crystal, symmetry, theory, result
TlC3H2S, P-1, r2SCAN, elastic tensor component C44 8.8 GPa; elastic tensor component C55 3.9 GPa; elastic tensor component C66 9.1 GPa; elastic tensor component C14 -1.8 GPa; elastic tensor component C15 -0.5 GPa; elastic tensor component C16 0.3 GPa
AlCoNb, P-62m, r2SCAN, DOS at the Fermi level 0.15 per eV per atom
Rh5ScCa2B2, P4/mbm, r2SCAN, volume 14.6 Å3/atom
Cd5Ac, P6/mmm, r2SCAN, ħω_p 4.30 eV; rms band velocity at the Fermi level 7.00 ×10⁵ m/s; ρλ 19.7 ×10⁻¹⁶ Ω m²; min. plasma freq. 4.01 eV; highest plasma frequency ω_p in any direction 4.82 eV; electrical resistivity times electron mean free path (ρ·λ) for transport along the best axis 16.4 ×10⁻¹⁶ Ω m²
PbBiO2At, I4mm, r2SCAN, d_NN(Bi–O) 2.29 angstrom; d_NN(Pb–O) 2.41 angstrom; d_NN(Bi–At) 3.66 angstrom
C14H18Cl2N2Pd, P-1, r²SCAN+rVV10, electric field gradient (EFG) V_zz at nitrogen nuclei -3.86 ×10²¹ V/m²; (V_xx − V_yy)/V_zz at the N site 0.14; N NQCC (absolute value) 1.91 MHz; highest ν_NQR(N) 1.49 MHz; electric field gradient (EFG) V_zz at chlorine nuclei 18.4 ×10²¹ V/m²; (V_xx − V_yy)/V_zz at the Cl site 0.16
C14H17N3O3, P-1, r²SCAN+rVV10 shifted to the HSE06 gap, n(589 nm) at 33° from the b axis 1.59; RI at 589 nm (vibration direction 23° from a) 1.89; refractive index at 54° from [001] at a wavelength of 589 nm 2.16
AlCrRu2, P4/mmm, r2SCAN, optical reflectivity R at 450 nm 57 %; optical reflectivity R at 550 nm 63 %; optical reflectivity R at 633 nm 64 %; optical reflectivity R at 650 nm 63 %